DFT results

| Formula | Symmetry | Case | observed | Functional | Remark | Result |
|---|---|---|---|---|---|---|
| ordered Si₀.₇₅Ge₀.₂₅ | Imm2 | neutral native Si interstitial, silicon-rich, 32 atoms/cell | - | r2SCAN meta-GGA | doubtful | formation enthalpy 3.7 eV |
| CoFe | Cmmm | (100)-oriented surface, slab thickness = 8.3 Å | - | r2SCAN meta-GGA | doubtful: it includes the strain energy of another functional's geometry | surface energy σ 2.7 J m-2 |
| ordered Sn₀.₁₂₅Ge₀.₈₇₅ | P3m1 | neutral Ge vacancy (site 1 of 7), 32-site supercell | - | DFT (PBEsol) | - | theoretical energy of the lowest unoccupied state relative to the highest occupied state 0.000 eV |
| zinc-blende gallium(III) nitride | - | (110)-oriented surface, slab thickness = 11.0 Å | GaN (P63mc): ionisation energy 7.5 eV (p-type; sum of electron affinity and band gap) | DFT-LDA | - | IP 6.0 eV |
| TiMo₂CrB₄ | Amm2 | neutral Mo vacancy, 24 atoms per supercell, pure elements as reference | - | r2SCAN meta-GGA | - | formation enthalpy 3.9 eV |
| LuAlGa₂O₆ | Cm | - | - | DFT (PBEsol) | doubtful: the cell and its end members may not have kept one structure | alloy formation enthalpy from the Cm parent compounds AlGa₃O₆ and Lu₃AlO₆ 48.03 meV per atom |
| GaAl₅AsP₅ | Pmm2 | neutral Al-on-P antisite (next to 2 Al and 2 Ga), 24-site supercell | - | DFT (PBE) | - | average outward displacement of the defect's nearest neighbors 0.139 Å; maximum displacement of a host atom from its unrelaxed position 0.189 Å |
| HfSSe | P3m1 | atomically thin sheet, 1 monolayer | - | DFT (PBE) | - | theoretical minimum vertical band gap 1.495 eV |
| Ga4ScAl3P8 | Fmm2 | - | - | PET-MAD-S 1.6 (machine-learned potential) | - | formation enthalpy -0.6 eV/atom |
| Be3ZnS2Te2 | R3m | (11-20) surface, 9.6 Å film | - | DFT (PBE) | - | IP 5.4 eV |
| FeNiTe2 | P-3m1 | (11-20) surface, 5.8 Å film | - | DFT (PBEsol) | doubtful | work function φ 4.6 eV |
| BaIn₂Al₂ | Imm2 | substitutional Si on the Al site (4-fold site), with 25% silicon | - | RPBE | - | mean density of states in a window of roughly ±0.4 eV centred on EF 0.317 states/eV per atom |
| 4H-Ge | P63/mmc | (0001) surface, 13.4 Å film, hydrogen-capped | - | DFT (PBE) | - | electron affinity 4.2 eV |
| TiNbAl6 | C2/m | In substituting for Al (next to 8 Al, 1 Nb and 3 Ti), 1 in 18 | - | DFT (PBE) | doubtful: it includes the strain energy of another functional's geometry | energy of substitution 0.9 eV |
| LaLuTaNbO₈ | P2 | - | - | MACE-MPA-0 (machine-learned potential) | - | V/N 13 Å³ per atom |
| ordered In₀.₅Ga₀.₅S | R3m | atomically thin sheet, number of layers: 2 | - | r2SCAN+D3(BJ) | doubtful | electron affinity 4.2 eV |
| Mg4SeSTe2 | Pm | - | - | PET-MAD-S 1.6 (machine-learned potential) | - | modulus of rigidity (Hill average) 14.78 GPa; modulus of elasticity (Hill average) 39.76 GPa; frequency of the highest optical mode at Γ in the computed cell 322.9 1/cm; alloy formation enthalpy from the Pmn21 parent compounds Mg₂SeTe and Mg₂STe 1.305 meV per atom; Poisson's ratio (Voigt–Reuss–Hill average) 0.345; polycrystalline longitudinal sound velocity 4.325 km/s |
| ordered Ge₁.₅Sn₁.₅P₄ | P6̄ | - | - | PET-MAD-S 1.6 (machine-learned potential) | - | elastic stiffness c44 14.40 GPa; frequency of the highest optical mode at Γ in the computed cell 423.4 1/cm |
| silver hydrogen fluoride | R3̄m | - | - | DFT-LDA | doubtful: it includes the strain energy of another functional's geometry | formation enthalpy -1.4 eV/atom |
| LaY | R3m | (112̄0)-oriented surface, slab thickness = 7.4 Å | - | DFT (PBE) | - | work function φ 2.8 eV |
| GeSiO4 | C2 | (001) surface, 19.0 Å film | - | DFT (PBE) | - | electron affinity 5.4 eV |
| HfMn2 | P63/mmc | - | - | DFT (PBEsol) | doubtful: a missing or small moment may come from starting with too little spin, or none | mean density of states in a window of roughly ±0.4 eV centred on EF 1.321 states/eV per atom |
| Sr2In2GaPb | P3m1 | neutral Ga interstitial, 24-atom cell | - | DFT (PBE) | - | maximum displacement of a host atom from its unrelaxed position 0.853 Å |
| Ti₂CoAuGe₂ | Pmn2₁ | (100)-oriented surface, slab thickness = 7.6 Å | - | DFT (PBEsol) | - | electron affinity 4.6 eV |